DFT results

Sr2ZnRhO6 [I4/m] by r2SCAN shifted to the HSE06 gap → n(E ⊥ c) at 589 nm 1.91, refractive index nc at 589 nm 2.00
RaBrF [P4/nmm, #129] by r2SCAN+rVV10 shifted to the HSE06 gap → n(E ⊥ c) at 589 nm 1.80, refractive index nc at 589 nm 1.79
orthorhombic CuGeO3 by r2SCAN shifted to the HSE06 gap → real part of the refractive index for E ∥ a at 589 nm 1.83, real part of the refractive index for E ∥ b at 589 nm 2.01, refractive index nc at 589 nm 1.86
Mn2TeO6 [Pbcm, #57] by r2SCAN+U shifted to the HSE06 gap → real part of the refractive index for E ∥ a at 589 nm 3.27, real part of the refractive index for E ∥ b at 589 nm 3.31, refractive index nc at 589 nm 3.08
PdC6N2H18Cl2 [C2/m, #12] by r2SCAN+rVV10 shifted to the HSE06 gap → principal refractive index at 589 nm (axis inclined 35° to c) 1.63, refractive index for 589 nm light polarised at an angle of 32° to the a-axis 1.71, real part of the refractive index for E ∥ b at 589 nm 1.75
Al2GeS4 [Cccm, #66] by r2SCAN shifted to the HSE06 gap → real part of the refractive index for E ∥ a at 589 nm 2.78, real part of the refractive index for E ∥ b at 589 nm 3.04, refractive index nc at 589 nm 2.97
AuCrS4 [P2/m] by r2SCAN shifted to the HSE06 gap → refractive index for 589 nm light polarised at an angle of 30° to the a-axis 3.35, principal refractive index at 589 nm (axis inclined 29° to c) 3.98, real part of the refractive index for E ∥ b at 589 nm 4.21
Sr2OSe [P4/nmm, #129] by r2SCAN+rVV10 shifted to the HSE06 gap → n(E ⊥ c) at 589 nm 2.16, refractive index nc at 589 nm 2.10
Zn2NaRb3H8 [P-3m1, #164] by r2SCAN shifted to the HSE06 gap → n(E ⊥ c) at 589 nm 1.75, refractive index nc at 589 nm 1.74
X2-Sc2SiO5 [C2/c] by r2SCAN shifted to the HSE06 gap → refractive index for 589 nm light polarised at an angle of 57° to the a-axis 1.84, real part of the refractive index for E ∥ b at 589 nm 1.85, principal refractive index at 589 nm (axis inclined 26° to c) 1.88; vs experiment: refractive index 1.86 (monoclinic C2/c, single crystal, greatest principal value)
AuBiOTe [P4/nmm, #129] by r2SCAN shifted to the HSE06 gap → n(E ⊥ c) at 589 nm 3.51, refractive index nc at 589 nm 4.57
UMnSe3 [Cmcm, #63] by r2SCAN shifted to the HSE06 gap → real part of the refractive index for E ∥ a at 589 nm 2.99, real part of the refractive index for E ∥ b at 589 nm 3.31, refractive index nc at 589 nm 3.68